Relaxed structures from a DFT study of a Ge vacancy near the interface of SiO2 on Si0.75Ge0.25(110) strained to Si

They can include metastable forms and reference structures, such as a clean host or a free molecule. Learned potentials proposed many of the starting structures, and made any amorphous part.

A periodic cell (Ge47H12O146Si256, charge -1, net moment 1 μB), relaxed in HSE06:
461
Lattice="10.8886 11.5491 0 -10.8886 11.5491 0 -0.1192 0.8476 31.2664" pbc="T T T"
Si 1.519 15.63 0.548
Si 1.521 4.08 0.568
Si -2.909 6.07 0.649
Si 2.876 6.023 0.7
Si 1.482 7.886 0.683
Si -8.157 9.864 0.743
Si -9.384 11.855 0.661
Si 1.518 11.85 0.658
Si -2.936 13.691 0.665
Si 7.951 13.703 0.663
Si -2.909 17.611 0.659
Si 2.869 17.576 0.688
Si 1.467 19.435 0.681
Si -2.813 9.924 0.822
Si 2.75 9.861 0.753
Si 8.077 9.922 0.826
Si -7.979 13.736 0.806
Si 2.914 13.739 0.794
Si -4.17 8.023 0.859
Si 6.724 8.015 0.878
Si -4.254 11.754 0.874
Si 6.645 11.756 0.869
Si -4.184 15.665 0.87
Si 6.701 15.675 0.861
Si 0.027 15.647 2.444
Si 0.01 0.289 2.539
Si -1.381 2.191 2.486
Si 0.033 4.109 2.479
Si -1.383 6.009 2.485
Si 0.03 11.819 2.539
Si -1.372 13.719 2.48
Si -1.385 17.548 2.496
Ge 0.032 7.934 2.598
Si -1.338 9.905 2.632
Ge 0.016 19.481 2.599
Si -1.344 21.46 2.643
Si 4.046 6.027 2.733
Si -6.899 9.885 2.726
Si 4.016 9.878 2.736
Si 4.036 17.581 2.72
Ge -5.488 7.979 2.809
Ge 5.42 7.969 2.842
Si -5.54 11.775 2.799
Si 5.37 11.773 2.802
Si -6.83 13.713 2.815
Si 4.075 13.704 2.796
Ge -5.469 15.652 2.841
Ge 5.415 15.659 2.831
Si 1.316 15.672 4.446
Si 1.305 4.148 4.512
Si -2.682 6.028 4.51
Si -2.722 13.709 4.475
Si 8.166 13.728 4.487
Si -2.665 17.559 4.539
Si 2.701 6.029 4.632
Si 1.326 7.918 4.636
Ge -2.699 9.883 4.611
Ge 8.199 9.886 4.635
Si -9.644 11.803 4.572
Si -4.108 11.811 4.632
Si 1.279 11.77 4.572
Si 6.795 11.821 4.643
Ge 2.635 13.714 4.643
Si 2.672 17.575 4.604
Si 1.293 19.465 4.643
Si -4.062 7.926 4.688
Si 6.859 7.91 4.72
Ge -8.252 9.874 4.661
Ge 2.71 9.851 4.701
Ge -8.26 13.734 4.676
Si -4.011 15.653 4.684
Si 6.863 15.664 4.683
Ge 0.014 15.662 6.424
Si -0.033 0.222 6.535
Ge -1.415 2.149 6.498
Ge -0.012 4.135 6.51
Si 4.126 6.025 6.535
Si -1.384 6.072 6.476
Si -0.026 11.764 6.514
Ge -1.412 13.689 6.478
Si -1.367 17.577 6.515
Si 4.068 17.575 6.514
Si -5.465 7.951 6.578
Si -0.014 7.96 6.563
Si 4.18 9.823 6.635
Si -6.839 9.862 6.595
Si -1.368 9.864 6.586
Si -5.454 11.765 6.566
Si 5.469 11.788 6.59
Ge -6.784 13.749 6.621
Ge 4.068 13.742 6.609
Si -5.371 15.685 6.591
Si 5.464 15.679 6.569
Si -0.029 19.488 6.586
Si -1.365 21.41 6.615
Si 5.583 7.875 6.696
Ge -2.769 6.04 8.426
Si -2.795 13.663 8.442
Si 1.349 4.104 8.491
Ge 2.74 6.044 8.489
Si -4.149 7.98 8.528
Si 1.354 7.99 8.483
Si -8.201 9.829 8.534
Si -2.748 9.863 8.492
Si 2.768 9.856 8.518
Si 8.174 9.856 8.546
Ge -9.539 11.809 8.496
Si -4.12 11.756 8.48
Ge 1.36 11.799 8.469
Si 6.8 11.778 8.513
Si 8.126 13.712 8.482
Si -8.175 13.764 8.55
Si 2.661 13.785 8.536
Si -4.055 15.619 8.527
Si 6.771 15.627 8.5
Si 1.271 15.672 8.452
Ge 2.678 17.601 8.468
Si 1.245 19.508 8.569
Si 6.983 7.826 8.679
Ge -2.374 17.337 8.709
Si -0.372 15.895 10.14
Si -1.431 13.781 10.341
Si -1.396 2.192 10.4
Si -0.009 4.093 10.411
Ge -1.339 6.075 10.395
Si 4.114 6.086 10.435
Si 0.019 8.042 10.426
Si -1.38 9.925 10.402
Ge -5.498 11.804 10.441
Si -0.046 11.858 10.414
Si 4.046 17.64 10.42
Si -5.478 7.983 10.475
Si 5.501 7.963 10.518
Si 4.076 9.836 10.472
Si -6.875 9.856 10.476
Ge 5.385 11.828 10.45
Si -6.859 13.764 10.475
Si 3.975 13.769 10.455
Ge -5.429 15.674 10.48
Ge 5.394 15.682 10.452
Si -0.147 19.439 10.516
Si -1.358 21.436 10.456
Si -0.035 23.369 10.457
Ge -2.486 17.718 12.095
Si 1.088 15.803 12.164
Si 1.329 4.123 12.346
Ge 2.69 6.088 12.344
Si 1.336 11.835 12.323
Si -2.773 13.794 12.28
Si 8.122 13.764 12.314
Si 2.536 13.854 12.302
Ge 2.609 17.648 12.32
Ge -2.761 6.073 12.373
Si -4.154 8.012 12.422
Si 1.314 8.044 12.393
Si -8.205 9.913 12.416
Ge -2.737 9.924 12.372
Si 2.715 9.924 12.398
Ge 8.133 9.923 12.395
Si -9.538 11.831 12.363
Si -4.113 11.87 12.385
Si 6.759 11.865 12.402
Si -8.202 13.758 12.393
Si 6.769 15.664 12.398
Si -3.991 15.787 12.379
Si 1.253 19.605 12.396
Si 6.809 7.949 12.469
Ge -1.369 2.24 14.238
Ge -1.371 13.801 14.203
Si 3.967 13.789 14.221
Si -0.041 15.774 14.229
Si -1.422 17.668 14.245
Si 0.009 4.176 14.284
Si -1.359 6.085 14.292
Ge 4.116 6.093 14.323
Si -0.029 8.002 14.334
Ge 0.007 11.809 14.317
Si -5.472 11.852 14.303
Si 5.359 11.888 14.284
Si -6.8 13.77 14.277
Si 5.39 15.648 14.296
Si -5.413 15.671 14.271
Ge 4.059 17.636 14.297
Ge 0.012 23.351 14.344
Si -5.485 8.052 14.371
Si 5.439 8.063 14.386
Si -6.864 9.947 14.372
Si -1.406 9.885 14.355
Si 4.031 9.943 14.369
Si -0.047 19.547 14.361
Si -1.414 21.439 14.372
Si 1.463 4.123 16.137
Si 1.428 15.686 16.081
Ge -2.826 6.076 16.172
Si -2.821 9.927 16.236
Si 8.047 9.949 16.241
Si -4.13 11.853 16.229
Si 6.716 11.868 16.218
Si -8.091 13.752 16.23
Ge -2.686 13.773 16.231
Si 2.75 13.76 16.212
Ge 8.185 13.768 16.249
Si -4.147 15.671 16.233
Si 6.722 15.66 16.223
Ge -2.824 17.644 16.168
Si 2.709 17.612 16.249
Si 2.732 6.058 16.251
Ge 1.304 7.993 16.343
Si -9.52 11.884 16.317
Si 1.348 11.876 16.303
Si -4.214 8.039 16.366
Si 6.674 8.05 16.393
Si -8.18 9.95 16.359
Si 2.702 9.951 16.351
Ge 1.293 19.555 16.356
Si 0.186 4.215 18.047
Si -1.381 5.953 18.027
Si 0.18 15.778 18.016
Si -1.383 17.516 18.022
Si -1.484 9.996 18.143
Si -1.22 13.904 18.14
Si -1.498 21.561 18.144
Si -1.224 2.348 18.152
Si 4.036 6 18.191
Si -0.24 7.992 18.222
Si -5.433 11.817 18.186
Si -0.038 11.84 18.228
Si 5.43 11.822 18.185
Si -6.765 13.753 18.184
Si 4.097 13.758 18.16
Si -5.436 15.676 18.2
Si 5.439 15.674 18.192
Si 4.031 17.551 18.18
Si -0.251 19.557 18.23
Si -0.03 23.387 18.234
Si -5.615 7.965 18.35
Si 5.269 7.968 18.363
Si -6.891 10.002 18.358
Si 3.983 9.998 18.36
O -2.287 5.511 19.338
H 3.168 13.759 19.328
O -2.28 17.07 19.339
H -7.69 13.74 19.356
O -2.244 14.322 19.364
O 8.643 14.314 19.378
O 1.056 15.914 19.426
O 1.03 4.359 19.474
O -2.357 10.14 19.539
O 8.525 10.162 19.546
O -4.461 11.746 19.516
O 6.409 11.752 19.512
O 6.389 15.658 19.546
O 3.118 5.962 19.555
O -10.047 11.603 19.612
O 0.84 11.614 19.604
O -4.491 15.67 19.559
O 3.13 17.527 19.556
O -7.764 10.314 19.736
O 3.11 10.308 19.738
O -4.81 7.696 19.787
O 6.072 7.701 19.8
Si -2.927 4.137 19.907
Si -2.916 15.694 19.906
Si 1.907 5.348 20.414
Si -3.465 10.882 20.441
Si 7.408 10.895 20.442
Si 1.911 16.896 20.392
Si 0.273 7.941 20.498
Si 0.276 19.492 20.502
Si -9.122 10.67 20.558
Si 1.754 10.675 20.556
O 1.025 6.577 20.976
O 1.061 9.278 20.964
O 1.015 18.113 20.959
O 1.089 20.815 20.968
H -1.04 7.963 21.167
H -1.026 19.524 21.193
Si -4.777 8.211 21.312
Si 6.107 8.219 21.322
O -4.23 9.731 21.282
O 6.649 9.741 21.285
O -2.647 4.144 21.473
O -2.816 11.912 21.502
O 8.053 11.927 21.504
O -2.622 15.692 21.471
O 2.475 4.528 21.675
O 2.472 16.063 21.65
O -8.944 11.472 21.94
O 1.936 11.474 21.94
O -6.249 8.246 22.001
O 4.636 8.25 22.014
O -3.899 7.239 22.287
O -3.901 18.796 22.296
O -7.827 13.664 22.578
O 3.065 13.66 22.578
O -5.96 15.526 22.565
O 4.925 15.529 22.559
Si -7.556 15.247 22.731
Si 3.329 15.246 22.719
Si -2.189 4.608 22.926
Si -2.181 16.159 22.928
O -1.715 6.162 23
Si -3.2 12.389 22.995
Si 7.679 12.393 23.003
O -4.293 13.568 23.003
O 6.589 13.572 23.017
O -1.718 17.716 23.009
Si -8.83 12.534 23.147
Si 2.06 12.533 23.149
O -0.958 3.716 23.441
O -0.949 15.271 23.448
Si -2.786 7.284 23.482
Si -2.79 18.836 23.491
O 0.68 1.689 23.625
Si -6.429 8.357 23.604
Si 4.457 8.356 23.617
O 0.686 13.241 23.633
Si -4.822 14.97 23.586
Si 6.059 14.978 23.588
O -2.462 8.875 23.655
O -2.465 20.426 23.669
O -3.549 4.398 23.8
O -3.878 11.166 23.768
O 7.005 11.167 23.774
O -1.873 12.828 23.776
O 9.01 12.825 23.781
O -3.544 15.94 23.796
O -7.654 9.315 23.981
O 3.225 9.305 23.994
Si -0.701 2.294 24.172
O 4.113 6.886 24.222
Si -0.697 13.845 24.174
O 4.107 18.438 24.209
O 2.926 4.06 24.266
O -5.049 8.919 24.252
O 5.835 8.924 24.265
O 2.916 15.616 24.251
Si -3.649 9.721 24.403
Si 7.236 9.725 24.414
O -8.224 11.796 24.459
O 2.667 11.79 24.459
H 0.416 20.733 24.819
O 0.809 21.604 24.848
H 0.406 9.192 24.854
O 0.806 10.061 24.862
O -3.038 6.86 25.048
Si -8.486 10.282 24.975
Si 2.4 10.28 24.986
O -5.557 14.825 25.031
O 5.321 14.84 25.031
O -3.049 18.408 25.055
Si 3.874 15.361 25.541
Si -6.999 15.353 25.551
Si 3.599 18.264 25.74
O -0.772 2.547 25.779
Si 3.609 6.705 25.753
O -0.779 14.092 25.781
O 1.999 18.531 25.85
O 2.007 6.958 25.865
O -3.274 9.946 25.956
O 7.611 9.954 25.966
O -0.596 18.703 26.148
O -0.588 7.152 26.151
O -1.819 4.887 26.343
O 4.006 5.238 26.3
Si -2.072 6.482 26.293
O -1.825 16.435 26.344
O 3.982 16.794 26.292
Si -2.078 18.03 26.297
O -7.989 10.043 26.505
O 2.901 10.041 26.514
H -4.211 12.267 26.493
H 6.665 12.271 26.504
O -7.63 14.243 26.521
O 3.246 14.245 26.507
O -6.52 7.848 26.582
O 4.368 7.843 26.597
Si 0.813 18.593 26.943
Si -1.414 3.449 26.959
Si 0.817 7.039 26.953
Si -4.095 10.898 26.993
Si 6.787 10.902 27.005
Si -1.42 14.996 26.96
O -5.546 10.261 27.195
O 5.34 10.258 27.209
Si -6.795 9.277 27.286
Si 4.092 9.274 27.299
O -2.752 7.039 27.644
O -2.74 14.355 27.654
O 8.155 14.356 27.652
O -2.751 18.585 27.652
O -9.488 12.857 27.83
O 1.406 12.852 27.828
O 0.901 5.777 27.926
O 1.025 8.315 27.905
Si 2.674 13.837 27.949
O 0.909 17.317 27.897
O 1.018 19.86 27.908
Si -8.218 13.839 27.958
O -0.384 3.602 28.2
O -0.385 15.148 28.196
O -3.368 10.887 28.433
O 7.513 10.895 28.445
O -0.986 12.028 28.585
O 9.896 12.031 28.59
O 2.196 3.638 28.72
O -1.177 9.433 28.746
O 2.198 15.184 28.712
O -1.184 20.984 28.737
Si 0.815 4.466 28.839
O -7.008 8.887 28.845
O -7.112 13.056 28.842
O 3.787 13.059 28.828
Si 0.818 16.015 28.821
O -3.479 4.957 28.946
O 3.883 8.884 28.86
Si -3.452 6.554 29.009
Si -10.32 12.121 28.998
Si 0.575 12.118 28.997
Si -3.412 14.908 29.023
Si 7.485 14.911 29.02
O -3.484 16.504 28.953
Si -3.45 18.1 29.02
O -4.962 7.135 29.094
Si 0.385 9.184 29.087
Si -1.931 10.817 29.112
Si 8.955 10.818 29.116
O -4.934 14.401 29.114
O 5.964 14.402 29.111
O -4.956 18.689 29.108
Si 0.376 20.734 29.085
O 1.145 10.611 29.156
O 1.137 22.161 29.155
Si -6.113 7.986 29.857
Si 4.777 7.982 29.873
Si -6.069 13.62 29.939
Si 4.824 13.623 29.931
O -2.568 6.988 30.307
O -2.561 14.463 30.338
O 8.335 14.472 30.338
O -2.563 18.528 30.318
O 0.574 4.845 30.391
O -10.198 12.868 30.428
O 0.697 12.861 30.429
O 0.578 16.403 30.37
O 0.512 8.512 30.546
O 0.497 20.063 30.545
O 3.785 6.976 30.666
O -2.039 10.907 30.713
O 8.857 10.895 30.719
O 3.782 18.537 30.658
O -5.357 12.457 30.802
O 5.531 12.464 30.803
O -5.359 8.986 30.873
O 5.52 8.977 30.903
H -7.326 10.734 30.875
H 3.583 10.73 30.887
O -6.89 14.588 30.938
O 3.998 14.595 30.921
H -5.279 16.548 31.019
H 5.606 16.563 31.011

A periodic cell (Ge47H12O146Si256, charge -2), relaxed in HSE06:
461
Lattice="10.8886 11.5491 0 -10.8886 11.5491 0 -0.1192 0.8476 31.2664" pbc="T T T"
Si 1.51 4.1 0.571
Si 1.503 15.646 0.57
Si -2.916 17.636 0.64
Si 2.864 6.045 0.701
Si -2.927 6.087 0.657
Si 1.463 7.904 0.687
Si -8.165 9.887 0.748
Si 2.726 9.885 0.75
Si -9.395 11.877 0.661
Si 1.494 11.872 0.663
Si -2.95 13.72 0.667
Si 7.933 13.724 0.673
Si 2.853 17.595 0.698
Si 1.457 19.459 0.686
Si -2.828 9.943 0.83
Si 8.063 9.947 0.826
Si -7.988 13.756 0.806
Si 2.896 13.757 0.807
Si -4.186 8.04 0.87
Si 6.71 8.039 0.86
Si -4.261 11.779 0.88
Si 6.626 11.779 0.884
Si -4.198 15.694 0.865
Si 6.68 15.694 0.871
Si -0.001 0.317 2.538
Si -1.397 2.215 2.492
Si 0.018 4.131 2.48
Si -1.402 6.029 2.493
Si 0.001 11.85 2.54
Si -1.395 13.751 2.49
Si 0.01 15.675 2.475
Si -1.397 17.579 2.466
Ge 0.012 7.954 2.602
Si -1.357 9.927 2.642
Ge 0.004 19.51 2.599
Si -1.358 21.489 2.64
Si 4.034 6.051 2.73
Si -6.904 9.913 2.73
Si 3.99 9.908 2.73
Si 4.012 17.601 2.735
Ge -5.506 7.997 2.819
Ge 5.398 8.002 2.816
Si -5.544 11.801 2.808
Si 5.342 11.805 2.81
Si -6.839 13.736 2.813
Si 4.043 13.734 2.817
Ge -5.479 15.675 2.839
Ge 5.393 15.682 2.841
Si 1.294 4.171 4.509
Si -2.702 6.049 4.521
Si -2.733 13.738 4.495
Si 8.145 13.756 4.493
Si 1.268 15.712 4.512
Si -2.683 17.598 4.487
Si 2.687 6.051 4.629
Si 1.31 7.942 4.636
Ge -2.717 9.903 4.625
Ge 8.178 9.921 4.628
Si -9.649 11.834 4.57
Si -4.119 11.836 4.647
Si 1.241 11.81 4.572
Si 6.767 11.854 4.649
Si 2.647 17.601 4.622
Si 1.284 19.501 4.643
Si -4.085 7.945 4.704
Si 6.835 7.945 4.688
Ge -8.257 9.905 4.664
Ge 2.663 9.896 4.682
Ge -8.262 13.762 4.68
Ge 2.597 13.756 4.666
Si -4.02 15.687 4.68
Si 6.837 15.689 4.696
Si -0.042 0.248 6.529
Ge -1.426 2.175 6.497
Ge -0.018 4.157 6.51
Si 4.122 6.048 6.521
Si -1.394 6.093 6.481
Si -0.042 11.792 6.53
Ge -1.423 13.722 6.504
Ge -0.043 15.727 6.51
Si -1.441 17.644 6.472
Si 4.023 17.596 6.547
Si 5.512 7.949 6.631
Si -5.494 7.967 6.596
Si -0.024 7.98 6.568
Si -6.857 9.885 6.613
Si -1.378 9.887 6.597
Si 4.128 9.873 6.6
Si -5.46 11.789 6.587
Si 5.428 11.833 6.591
Ge -6.771 13.789 6.618
Ge 4.017 13.782 6.642
Si -5.346 15.724 6.612
Si 5.43 15.707 6.582
Si -0.052 19.513 6.569
Si -1.379 21.441 6.604
Ge -2.781 6.066 8.431
Si 1.353 4.115 8.487
Ge 2.747 6.056 8.484
Si -4.161 8.008 8.536
Si 1.355 7.998 8.483
Si -8.242 9.818 8.541
Si -2.756 9.895 8.504
Si 2.764 9.87 8.517
Si 8.139 9.905 8.518
Ge -9.534 11.829 8.483
Si -4.107 11.813 8.494
Ge 1.354 11.81 8.485
Si 6.783 11.819 8.497
Si -2.777 13.735 8.486
Si 8.111 13.746 8.477
Si -8.164 13.78 8.542
Si -3.973 15.749 8.52
Si 6.754 15.656 8.504
Ge 2.614 17.607 8.504
Si 6.899 7.906 8.561
Si 2.599 13.836 8.576
Si 1.156 15.711 8.599
Si 1.167 19.511 8.592
Ge -2.372 17.6 8.683
Si -0.035 0.292 10.436
Si -1.399 2.202 10.39
Si -0.007 4.093 10.405
Ge -1.341 6.067 10.395
Si 4.136 6.089 10.424
Si 0.023 8.023 10.427
Si -1.377 9.895 10.411
Ge -5.502 11.802 10.442
Si -0.037 11.809 10.436
Ge 5.384 11.831 10.442
Si -1.39 13.726 10.39
Si -0.403 15.852 10.443
Si 4.022 17.641 10.431
Si -1.357 21.47 10.412
Si -5.494 7.982 10.481
Si 5.521 7.969 10.473
Si 4.084 9.831 10.47
Si -6.891 9.856 10.47
Si -6.833 13.783 10.462
Si 3.968 13.762 10.465
Ge -5.384 15.691 10.451
Ge 5.378 15.685 10.458
Si -0.351 19.37 10.47
Ge -2.289 17.595 12.065
Si 1.339 4.11 12.335
Ge 2.709 6.07 12.331
Si -9.532 11.819 12.341
Si 1.357 11.798 12.341
Si -2.763 13.733 12.298
Si 8.125 13.751 12.309
Si 1.174 15.683 12.261
Ge 2.581 17.623 12.327
Si 1.175 19.561 12.32
Ge -2.763 6.056 12.373
Si 6.923 7.881 12.369
Si -4.16 7.993 12.425
Si 1.328 8.021 12.391
Si -8.246 9.863 12.393
Ge -2.735 9.897 12.379
Si 2.733 9.897 12.4
Ge 8.157 9.915 12.366
Si -4.121 11.833 12.394
Si 6.768 11.845 12.392
Si -8.186 13.746 12.375
Si 2.603 13.786 12.365
Si 6.767 15.647 12.397
Si -3.934 15.751 12.35
Ge -1.359 2.222 14.231
Ge -1.358 13.769 14.224
Si -5.374 15.65 14.243
Si 0.02 4.16 14.274
Si -1.353 6.067 14.288
Ge 4.151 6.07 14.3
Si -0.018 7.98 14.331
Si 5.523 8.009 14.315
Si 4.089 9.89 14.344
Si -5.485 11.813 14.3
Ge 0.023 11.779 14.328
Si 5.402 11.846 14.297
Si 4.02 13.736 14.261
Si -6.778 13.755 14.255
Si 5.395 15.631 14.3
Si 0.016 15.713 14.297
Si -1.347 17.616 14.271
Ge 4.054 17.62 14.288
Si -0.023 19.527 14.348
Ge 0.023 23.333 14.328
Si -5.489 8.03 14.374
Si -6.888 9.912 14.355
Si -1.398 9.861 14.361
Si -1.399 21.414 14.356
Si 1.483 4.108 16.121
Si 1.469 15.642 16.14
Si 2.763 6.039 16.231
Ge -2.815 6.06 16.174
Si -2.816 9.901 16.24
Si 8.079 9.919 16.238
Si -4.134 11.821 16.226
Si 6.752 11.834 16.224
Si -8.074 13.736 16.209
Ge -2.682 13.736 16.242
Si 2.787 13.717 16.241
Ge 8.198 13.752 16.245
Si -4.132 15.641 16.221
Si 6.732 15.644 16.222
Ge -2.8 17.607 16.157
Ge 1.327 7.969 16.333
Si 2.747 9.911 16.331
Si 1.382 11.835 16.303
Si -9.506 11.867 16.301
Si 2.726 17.588 16.253
Ge 1.308 19.533 16.35
Si -4.212 8.018 16.368
Si 6.704 8.019 16.363
Si -8.173 9.929 16.36
Si 0.206 4.202 18.031
Si -1.361 5.94 18.022
Si 0.199 15.746 18.048
Si -1.364 17.485 18.018
Si -1.208 2.335 18.143
Si -1.474 9.977 18.143
Si -1.209 13.875 18.146
Si -1.47 21.539 18.142
Si 4.056 5.979 18.177
Si -0.218 7.978 18.216
Si -5.427 11.794 18.186
Si -0.016 11.811 18.22
Si 5.46 11.796 18.186
Si -6.757 13.732 18.169
Si 4.13 13.728 18.183
Si -5.423 15.65 18.185
Si 5.458 15.656 18.195
Si 4.041 17.529 18.184
Si -0.235 19.529 18.225
Si -0.012 23.376 18.22
Si 5.294 7.945 18.341
Si 4.008 9.974 18.35
Si -5.609 7.945 18.354
Si -6.887 9.982 18.362
O -2.254 5.501 19.344
H -7.685 13.728 19.338
O -2.269 17.04 19.333
H 3.212 13.726 19.36
O -2.22 14.291 19.385
O 8.675 14.306 19.384
O 1.046 4.343 19.462
O 3.133 5.949 19.541
O -2.341 10.127 19.547
O -4.449 11.731 19.515
O 6.435 11.727 19.516
O -4.477 15.635 19.545
O 6.417 15.65 19.546
O 1.035 15.89 19.482
O 8.561 10.15 19.551
O -10.029 11.606 19.603
O 0.851 11.587 19.605
O 3.125 17.496 19.551
O -7.76 10.293 19.743
O 3.127 10.286 19.726
O -4.802 7.68 19.792
O 6.095 7.686 19.785
Si -2.901 4.128 19.907
Si -2.905 15.666 19.902
Si 1.923 5.334 20.398
Si -3.455 10.867 20.441
Si 7.438 10.875 20.443
Si 1.912 16.888 20.41
Si 0.293 7.927 20.492
Si 1.774 10.655 20.549
Si 0.28 19.483 20.497
Si -9.12 10.664 20.554
O 1.041 6.559 20.969
O 1.087 9.257 20.969
O 1.034 18.118 20.975
O 1.074 20.818 20.965
H -1.018 7.95 21.166
H -1.025 19.506 21.183
Si -4.77 8.199 21.314
Si 6.124 8.201 21.307
O -4.225 9.719 21.283
O 6.679 9.718 21.284
O -2.637 4.137 21.478
O -2.812 11.898 21.509
O 8.07 11.913 21.51
O -2.633 15.682 21.472
O 2.491 4.515 21.66
O 2.483 16.076 21.677
O -8.947 11.465 21.941
O 1.955 11.465 21.931
O -6.241 8.231 22.006
O 4.651 8.237 21.998
O -3.891 7.228 22.291
O -3.892 18.775 22.287
O -7.827 13.654 22.579
O 3.063 13.659 22.575
O -5.952 15.512 22.564
O 4.933 15.518 22.572
Si -7.549 15.237 22.724
Si 3.336 15.242 22.732
Si -2.181 4.599 22.931
Si -2.179 16.144 22.924
O -1.71 6.153 23.013
Si -3.198 12.375 23
Si 7.687 12.38 23.005
O -4.289 13.555 23.012
O 6.595 13.559 23.022
O -1.709 17.7 23.006
Si -8.831 12.526 23.147
Si 2.062 12.526 23.139
O -0.951 3.706 23.446
O -0.948 15.252 23.442
Si -2.783 7.275 23.488
Si -2.782 18.822 23.481
O 0.682 1.68 23.637
Si -6.426 8.345 23.608
Si 4.464 8.347 23.6
O 0.684 13.225 23.628
Si -4.817 14.959 23.59
Si 6.068 14.965 23.598
O -2.457 8.866 23.663
O -2.457 20.412 23.66
O -3.541 4.384 23.807
O -3.88 11.152 23.772
O 7.008 11.151 23.768
O -1.873 12.811 23.786
O 9.012 12.814 23.793
O -3.538 15.927 23.801
O -7.647 9.31 23.98
O 3.239 9.308 23.973
Si -0.7 2.286 24.183
O 4.101 6.882 24.209
Si -0.696 13.832 24.176
O 4.101 18.431 24.218
O 2.929 4.057 24.257
O -5.045 8.904 24.257
O 5.842 8.905 24.253
O 2.925 15.603 24.266
Si -3.647 9.709 24.41
Si 7.241 9.708 24.405
O 2.672 11.787 24.45
O -8.222 11.788 24.458
H 0.411 9.184 24.828
O 0.812 10.052 24.831
H 0.415 20.725 24.819
O 0.81 21.596 24.835
Si -8.486 10.274 24.972
Si 2.405 10.275 24.966
O -5.557 14.824 25.033
O 5.33 14.83 25.042
O -3.047 18.398 25.043
O -3.046 6.854 25.053
Si -7.002 15.354 25.546
Si 3.884 15.354 25.555
Si 3.602 6.709 25.743
O -0.782 2.546 25.788
O -0.778 14.091 25.782
Si 3.599 18.258 25.751
O 2 6.967 25.864
O 1.999 18.52 25.868
O -3.275 9.939 25.963
O 7.612 9.94 25.959
O -0.597 7.156 26.15
O -0.598 18.702 26.146
O -1.823 4.889 26.35
O 3.998 5.241 26.291
Si -2.079 6.483 26.3
O -1.823 16.434 26.342
O 3.992 16.79 26.301
Si -2.08 18.027 26.291
O -7.997 10.035 26.503
O 2.896 10.036 26.496
H -4.208 12.264 26.486
H 6.669 12.263 26.47
O -7.635 14.247 26.518
O 3.254 14.244 26.524
O -6.521 7.845 26.588
O 4.369 7.845 26.58
Si -1.423 3.45 26.968
Si 0.809 7.048 26.952
Si -4.099 10.897 26.992
Si 6.787 10.9 26.986
Si -1.422 14.995 26.962
Si 0.805 18.597 26.953
O -5.555 10.267 27.182
O 5.336 10.262 27.188
Si -6.8 9.278 27.287
Si 4.09 9.275 27.283
O -2.759 7.044 27.649
O -2.767 18.591 27.635
O -2.745 14.358 27.654
O 8.142 14.364 27.66
O -9.494 12.869 27.826
O 1.391 12.866 27.83
O 0.891 5.784 27.922
O 1.011 8.326 27.902
O 0.889 17.332 27.922
O 1.003 19.874 27.904
Si -8.223 13.849 27.957
Si 2.662 13.846 27.962
O -0.391 3.607 28.206
O -0.391 15.154 28.2
O -3.383 10.89 28.436
O 7.507 10.909 28.427
O -1.002 12.037 28.587
O 9.889 12.046 28.581
O 2.19 3.651 28.713
O -1.19 9.443 28.745
O 2.187 15.199 28.716
O -1.195 21.001 28.741
Si 0.808 4.476 28.84
O -7.015 8.898 28.847
O 3.871 8.892 28.841
O -7.119 13.067 28.843
O 3.766 13.066 28.849
Si 0.804 16.023 28.839
O -3.501 4.968 28.943
O -3.497 16.512 28.933
Si -3.465 6.563 29.016
Si -10.328 12.135 28.995
Si 0.558 12.131 28.999
Si -3.42 14.918 29.02
Si 7.465 14.922 29.026
Si -3.469 18.109 29.003
O -4.973 7.151 29.098
Si 0.372 9.196 29.087
Si -1.945 10.825 29.118
Si 8.943 10.837 29.113
O -4.942 14.409 29.109
O 5.943 14.412 29.112
O -4.978 18.691 29.088
Si 0.366 20.749 29.086
O 1.128 22.176 29.147
O 1.13 10.624 29.151
Si -6.124 7.999 29.867
Si 4.767 7.996 29.861
Si -6.079 13.636 29.942
Si 4.807 13.637 29.945
O -2.582 6.995 30.314
O -2.57 14.484 30.338
O 8.314 14.489 30.345
O -2.582 18.547 30.294
O 0.568 4.859 30.389
O -10.206 12.883 30.423
O 0.679 12.879 30.428
O 0.561 16.405 30.387
O 0.5 8.524 30.544
O 0.492 20.081 30.544
O 3.772 7.003 30.665
O -2.054 10.915 30.717
O 8.833 10.93 30.711
O 3.769 18.553 30.666
O -5.369 12.477 30.809
O 5.519 12.479 30.812
O -5.372 9.002 30.878
O 5.524 9.001 30.867
H 3.553 10.75 30.878
H -7.339 10.761 30.875
O -6.904 14.61 30.93
O 3.984 14.61 30.935
H -5.29 16.573 31.012
H 5.591 16.581 31.016
